First-principles data

Task: estimate the DFT-LDA result for Ca and Sn co-doped wurtzite GaN (8.33% and 8.33% of cation sites, respectively) (zero pressure, one Ga₄₀Ca₄Sn₄N₄₈ SQS, single-domain state) (remark: not checked against measurements).
Answer: e33 1.05 C m⁻², e31 -0.50 C m⁻², e15 -0.37 C m⁻² and e31,f piezoelectric coefficient of a substrate-clamped film -0.84 C m⁻²

Task: estimate the r²SCAN+rVV10 result for polar orthorhombic (Pca21) Hf0.5Zr0.5O2 with Ba on 3.12% of the cation sites and compensating vacancies on 1.56% of the O sites ((111) film at +1% biaxial strain, one quasi-random Zr16Hf15BaO63 cell, single domain, axis 1 the long one and 3 along the polarization as counted from fluorite) (remark: not checked against measurements).
Answer: e33 -1.42 C m⁻², e31 -1.89 C m⁻², e32 -1.81 C m⁻², e15 -0.33 C m⁻² and e24 0.59 C m⁻²

Task: estimate the DFT-LDA result for ZnO (wurtzite), Be content 25% of cation sites (zero pressure, one Zn₃₆Be₁₂O₄₈ SQS, single-domain state) (remark: not checked against measurements; functionals disagree widely).
Answer: e33 1.16 C m⁻²

Q: What does r²SCAN+rVV10 give for wurtzite AlN with Mg on 16.7% of the cation sites and Si on 16.7% of the cation sites ((0001) film at +3% biaxial strain, one quasi-random Al32Mg8Si8N48 cell, single domain) (remark: not checked against measurements)?
A: The e33 is 2.09 C m⁻², the e31 is -0.41 C m⁻², the e15 is -0.10 C m⁻² and the e31,f piezoelectric coefficient of a substrate-clamped film is -1.23 C m⁻².

Task: estimate the DFT (PBEsol) result for polar orthorhombic (Pca21) HfO₂ with Y on 12.5% of the cation sites and compensating vacancies on 3.12% of the O sites (0 GPa, Hf₂₈Y₄O₆₂ quasirandom supercell, single configuration, single domain, 1-axis on the long axis, 3-axis on the polarization vector as defined from cubic fluorite) (remark: not checked against measurements).
Answer: e33 -0.61 C m⁻², e31 0.07 C m⁻², e32 -0.98 C m⁻², e15 0.27 C m⁻² and e24 0.70 C m⁻²

Q: What does r²SCAN+rVV10 give for Al₀.₇₅Sc₀.₂₅N (wurtzite), In content 12.5% of cation sites (zero pressure, one Al₃₀Sc₁₂In₆N₄₈ SQS, single-domain state) (remark: not checked against measurements)?
A: The e33 is 2.03 C m⁻², the e31 is -0.69 C m⁻², the e15 is -0.31 C m⁻² and the e31,f piezoelectric coefficient of a substrate-clamped film is -1.72 C m⁻².

Q: What does r2SCAN meta-GGA give for polar orthorhombic (Pca21) HfO₂ with La on 6.25% of the cation sites and compensating vacancies on 1.56% of the O sites ((001)-oriented film, ε = -3% (biaxial), one Hf₃₀La₂O₆₃ special quasirandom structure, monodomain, x1 along the long cell axis, x3 along P referenced to fluorite) (remark: not checked against measurements; functionals disagree widely)?
A: The e33 is -0.03 C m⁻².

Q: What does r2SCAN meta-GGA give for wurtzite GaN with Be on 25% of the cation sites and Sn on 25% of the cation sites (stress-free, one quasi-random Ga24Be12Sn12N48 cell, single domain) (remark: not checked against measurements)?
A: The e33 is 1.03 C m⁻², the e31 is -0.41 C m⁻², the e15 is -0.20 C m⁻² and the e31,f piezoelectric coefficient of a substrate-clamped film is -0.71 C m⁻².

Q: What does r²SCAN+rVV10 give for wurtzite AlN with Mg on 25% of the cation sites and Ta on 12.5% of the cation sites ((0001) film at -1% biaxial strain, one quasi-random Al30Mg12Ta6N48 cell, single domain) (remark: not checked against measurements)?
A: The e33 is 1.76 C m⁻², the e31 is -0.61 C m⁻², the e15 is -0.35 C m⁻² and the e31,f piezoelectric coefficient of a substrate-clamped film is -1.37 C m⁻².

Q: What does DFT (PBEsol) give for wz-AlN with Hf and compensating vacancies on 18.8% and 6.25% of the cation lattice sites, respectively (zero pressure, one Al₃₆Hf₉N₄₈ SQS, single-domain state) (remark: not checked against measurements)?
A: The e33 is 2.98 C m⁻², the e31 is -0.46 C m⁻², the e15 is -0.31 C m⁻² and the e31,f piezoelectric coefficient of a substrate-clamped film is -2.04 C m⁻².

Task: estimate the r²SCAN+rVV10 result for polar orthorhombic (Pca21) HfO₂ with Mg on 3.12% of the cation sites and compensating vacancies on 1.56% of the O sites ((111)-oriented film, ε = +2% (biaxial), one Hf₃₁MgO₆₃ special quasirandom structure, monodomain, x1 along the long cell axis, x3 along P referenced to fluorite) (remark: not checked against measurements).
Answer: e33 -1.25 C m⁻², e31 -2.25 C m⁻², e32 -1.58 C m⁻², e15 -0.38 C m⁻² and e24 0.61 C m⁻²

Q: What does r2SCAN meta-GGA give for ZnO (wurtzite), Sr content 4.17% of cation sites (zero pressure, one Zn₄₆Sr₂O₄₈ SQS, single-domain state) (remark: not checked against measurements)?
A: The e33 is 1.29 C m⁻², the e31 is -0.62 C m⁻², the e15 is -0.50 C m⁻² and the e31,f piezoelectric coefficient of a substrate-clamped film is -1.31 C m⁻².

Task: estimate the DFT (PBEsol) result for wurtzite AlN with Zn on 16.7% of the cation sites and Zr on 16.7% of the cation sites ((0001) film at -3% biaxial strain, one quasi-random Al32Zn8Zr8N48 cell, single domain) (remark: not checked against measurements).
Answer: e33 1.50 C m⁻², e31 -0.81 C m⁻², e15 -0.61 C m⁻² and e31,f piezoelectric coefficient of a substrate-clamped film -1.41 C m⁻²

Q: What does DFT (PBEsol) give for AlN (wurtzite), Sb content 4.17% of cation sites (zero pressure, one Al₄₆Sb₂N₄₈ SQS, single-domain state) (remark: not checked against measurements)?
A: The e33 is 1.13 C m⁻², the e31 is -0.50 C m⁻², the e15 is -0.21 C m⁻² and the e31,f piezoelectric coefficient of a substrate-clamped film is -0.84 C m⁻².

Q: What does r²SCAN+rVV10 give for GaN in the B4 (wurtzite) structure (film orientation (0001), biaxial strain -2%, domain state: single) (remark: not checked against measurements)?
A: The e33 is 0.59 C m⁻², the e31 is -0.64 C m⁻², the e15 is -0.42 C m⁻² and the e31,f piezoelectric coefficient of a substrate-clamped film is -0.78 C m⁻².

Task: estimate the HSE06 hybrid DFT result for polar orthorhombic (Pca21) ZrO2 with Lu on 6.25% of the cation sites and Nb on 6.25% of the cation sites (stress-free, one quasi-random Zr28Lu2Nb2O64 cell, single domain, axis 1 the long one and 3 along the polarization as counted from fluorite) (remark: not checked against measurements).
Answer: e33 -1.45 C m⁻², e31 -2.30 C m⁻², e32 -1.87 C m⁻², e15 -0.36 C m⁻² and e24 0.70 C m⁻²

Q: What does r²SCAN+rVV10 give for Ca and Ge co-doped wurtzite AlN (4.17% and 4.17% of cation sites, respectively) (zero pressure, one Al₄₄Ca₂Ge₂N₄₈ SQS, single-domain state) (remark: not checked against measurements)?
A: The e33 is 1.48 C m⁻², the e31 is -0.58 C m⁻², the e15 is -0.34 C m⁻² and the e31,f piezoelectric coefficient of a substrate-clamped film is -1.03 C m⁻².

Q: What does r²SCAN+rVV10 give for wurtzite GaN with Sc on 25% of the cation sites ((0001) film at +2% biaxial strain, one quasi-random Ga36Sc12N48 cell, single domain) (remark: not checked against measurements)?
A: The e33 is 2.09 C m⁻², the e31 is -0.40 C m⁻², the e15 is -0.16 C m⁻² and the e31,f piezoelectric coefficient of a substrate-clamped film is -1.43 C m⁻².

Q: What does DFT-LDA give for Zn and Ti co-doped wurtzite GaN (12.5% and 12.5% of cation sites, respectively) (zero pressure, one Ga₃₆Zn₆Ti₆N₄₈ SQS, single-domain state) (remark: not checked against measurements)?
A: The e33 is 1.06 C m⁻², the e31 is -0.49 C m⁻², the e15 is -0.26 C m⁻² and the e31,f piezoelectric coefficient of a substrate-clamped film is -0.85 C m⁻².

Q: What does DFT-LDA give for GaN (wurtzite), La content 16.7% of cation sites (zero pressure, one Ga₄₀La₈N₄₈ SQS, single-domain state) (remark: not checked against measurements)?
A: The e33 is 1.03 C m⁻², the e31 is -0.58 C m⁻², the e15 is -0.49 C m⁻² and the e31,f piezoelectric coefficient of a substrate-clamped film is -0.97 C m⁻².

Q: What does HSE06 hybrid DFT give for wurtzite AlN with In on 16.7% of the cation sites, with the dopants filling whole columns along c (stress-free, Al40In8N48 cell, single domain) (remark: not checked against measurements)?
A: The e33 is 1.43 C m⁻², the e31 is -0.60 C m⁻², the e15 is -0.35 C m⁻² and the e31,f piezoelectric coefficient of a substrate-clamped film is -1.02 C m⁻².

Task: estimate the HSE06 hybrid DFT result for polar orthorhombic (Pca21) Hf0.5Zr0.5O2 with Ba on 3.12% of the cation sites and compensating vacancies on 1.56% of the O sites (stress-free, one quasi-random Zr16Hf15BaO63 cell, single domain, axis 1 the long one and 3 along the polarization as counted from fluorite) (remark: not checked against measurements).
Answer: e33 -1.32 C m⁻², e31 -1.95 C m⁻², e32 -1.73 C m⁻², e15 -0.35 C m⁻² and e24 0.50 C m⁻²

Q: What does DFT (PBEsol) give for polar orthorhombic (Pca21) Hf0.5Zr0.5O2 with N on 9.38% of the anion sites and compensating vacancies on 4.69% of the O sites (stress-free, one quasi-random Hf16Zr16O55N6 cell, single domain, axis 1 the long one and 3 along the polarization as counted from fluorite) (remark: not checked against measurements; a more distorted form of the stress-free polar phase is lower)?
A: The e33 is -0.78 C m⁻², the e31 is -0.28 C m⁻², the e32 is -0.90 C m⁻², the e15 is 0.03 C m⁻² and the e24 is 0.63 C m⁻².

Q: What does DFT (PBEsol) give for Sr and Ge co-doped wurtzite GaN (12.5% and 12.5% of cation sites, respectively) (zero pressure, one Ga₃₆Sr₆Ge₆N₄₈ SQS, single-domain state) (remark: not checked against measurements; the gap is narrow, which makes responses unsure)?
A: The e33 is 0.72 C m⁻², the e31 is -0.32 C m⁻², the e15 is -0.31 C m⁻² and the e31,f piezoelectric coefficient of a substrate-clamped film is -0.55 C m⁻².

Task: estimate the DFT-LDA result for Ti-doped polar orthorhombic HfO₂ (Pca2₁) with Ti on 6.25% of cation sites ((111)-oriented film, ε = 0% (biaxial), one Hf₃₀Ti₂O₆₄ special quasirandom structure, monodomain, x1 along the long cell axis, x3 along P referenced to fluorite) (remark: not checked against measurements).
Answer: e33 -1.54 C m⁻², e31 -1.57 C m⁻², e32 -1.53 C m⁻², e15 -0.26 C m⁻² and e24 0.75 C m⁻²

Q: What does DFT (PBEsol) give for polar orthorhombic (Pca21) ZrO2 with Ti on 6.25% of the cation sites (stress-free, one quasi-random Zr30Ti2O64 cell, single domain, axis 1 the long one and 3 along the polarization as counted from fluorite) (remark: not checked against measurements)?
A: The e33 is -1.93 C m⁻², the e31 is -2.52 C m⁻², the e32 is -2.32 C m⁻², the e15 is -0.46 C m⁻² and the e24 is 0.73 C m⁻².

Task: estimate the r2SCAN meta-GGA result for polar orthorhombic (Pca21) Hf₀.₅Zr₀.₅O₂ with Y on 12.5% of the cation sites and W on 6.25% of the cation sites (0 GPa, Hf₁₃Zr₁₃Y₄W₂O₆₄ quasirandom supercell, single configuration, single domain, 1-axis on the long axis, 3-axis on the polarization vector as defined from cubic fluorite) (remark: not checked against measurements).
Answer: e33 -1.68 C m⁻², e31 -2.41 C m⁻², e32 -1.73 C m⁻², e15 -0.38 C m⁻² and e24 0.55 C m⁻²

Q: What does r2SCAN meta-GGA give for wurtzite AlN with Sc on 33.3% of the cation sites ((0001) film at -2% biaxial strain, one quasi-random Al32Sc16N48 cell, single domain) (remark: not checked against measurements)?
A: The e33 is 1.73 C m⁻², the e31 is -0.75 C m⁻², the e15 is -0.38 C m⁻² and the e31,f piezoelectric coefficient of a substrate-clamped film is -1.63 C m⁻².

Q: What does DFT-LDA give for wurtzite AlN with O on 6.25% of the anion sites and compensating vacancies on 2.08% of the cation sites ((0001) film at -1% biaxial strain, Al47N45O3 cell, single domain) (remark: not checked against measurements)?
A: The e33 is 1.43 C m⁻², the e31 is -0.76 C m⁻², the e15 is -0.43 C m⁻² and the e31,f piezoelectric coefficient of a substrate-clamped film is -1.17 C m⁻².

Q: What does DFT-LDA give for polar orthorhombic (Pca21) ZrO₂ with Tm on 18.8% of the cation sites and compensating vacancies on 4.69% of the O sites (0 GPa, Zr₂₆Tm₆O₆₁ quasirandom supercell, single configuration, single domain, 1-axis on the long axis, 3-axis on the polarization vector as defined from cubic fluorite) (remark: not checked against measurements; the polar phase is strongly distorted; functionals disagree widely)?
A: The e33 is -0.26 C m⁻².

Task: estimate the r2SCAN meta-GGA result for wz-Zn₀.₆₇Mg₀.₃₃O with Sn and compensating vacancies on 4.17% and 4.17% of the cation lattice sites, respectively (zero pressure, one Zn₂₈Mg₁₆Sn₂O₄₈ SQS, single-domain state) (remark: not checked against measurements; functionals disagree widely).
Answer: e33 2.12 C m⁻²

Task: estimate the r²SCAN+rVV10 result for polar orthorhombic (Pca21) Hf₀.₅Zr₀.₅O₂ with Gd on 18.8% of the cation sites and compensating vacancies on 4.69% of the O sites (0 GPa, Hf₁₃Zr₁₃Gd₆O₆₁ quasirandom supercell, single configuration, single domain, 1-axis on the long axis, 3-axis on the polarization vector as defined from cubic fluorite) (remark: not checked against measurements; the polar phase is strongly distorted; a more distorted form of the stress-free polar phase is lower).
Answer: e33 -0.41 C m⁻², e31 0.65 C m⁻², e32 -0.38 C m⁻², e15 0.12 C m⁻² and e24 0.60 C m⁻²